compound; space group; case; theory; remark; net magnetic moment [μB per atom]
Mn2CoSn; F-43m, #216; (1 1 0) surface plane, 6.3 Å film; HSE06; -; 2.41
FeSi2; -; (110) film, about 8 Å thick, with Cr for the outermost Fe; PBEsol; doubtful; 0.31
Ru3Co; P63/mmc; (10-10) surface, 9.1 Å film; mBEEF; -; 0.52
fergusonite gadolinium orthoniobate; -; (1 1 0) surface plane, 4.8 Å film; HSEsol; -; 1.17
LaCoPoO6; P312, #149; (11-20) surface plane, 5.2 Å film; PBEsol+SOC; -; 0.22
FePt3Ga; C2/c, #15; (1 0 0) surface plane, 8.7 Å film; r²SCAN; -; 0.77
YFe4Ge2; -; (100) slab, about 7 Å thick, with Pb for the outermost Ge; PBEsol; -; 0.75
Rb2VSe5; C2, #5; (0 0 1) surface plane, 9.8 Å film; r²SCAN+rVV10; not the ground state; 0.00
Cu3GeO4; -; (010) slab, about 11 Å thick (on the ordered crystal's own axes), with Se for the outermost O; r²SCAN; -; 0.05
iron(III) arsenate; Pmn21, #31; (1 0 0) surface plane, 8.7 Å film; HSE06; not the ground state; 0.83
Li2UN2; P-3m1, #164; (11-20) surface plane, 6.9 Å film; PBEsol; -; 0.40
Fe5Pt5Pd2; C2/m; (100) surface, 12.1 Å film; MS1; -; 1.53
Cs4RuO4; C2/m, #12; (0 1 0) surface plane, 9.9 Å film; LDA; -; 0.22
Y2Fe3Si; P63/mmc, #194; -; PBEsol; -; 0.67
PtCoGe; P3m1, #156; -; PBEsol; -; 0.04
CrRuIrGa; F-43m; (110) surface, 4.2 Å film; LDA; not the ground state; 0.00